## HfZrO$_{4}$ in Pc, Y$_\text{Zr}$-Y$_\text{Zr}$, polar orthorhombic polymorph, (001) planes occupied alternately by hafnium and zirconium, defect with net charge -1, electron spin 1/2 and symmetry close to C1
DD-PBE0 on HSE06 geometries results
remark: this charge is never the stable one
net spin on all the Hf atoms: -0.03 electrons
net spin on all the O atoms: 1.04 electrons
net spin on all the Y atoms: 0.00 electrons
net spin on all the Zr atoms: -0.01 electrons

## monoclinic HfO2 in P21/c, W on Hf's site next to a vacancy of O, charge 0, spin 1, on the O site with 4 Hf at a mean 2.20 Å, about C1 symmetry
hybrid DFT (HSE06) results
net spin on all the Hf atoms: 0.00 electrons
net spin on all the O atoms: 0.39 electrons
net spin on all the W atoms: 1.61 electrons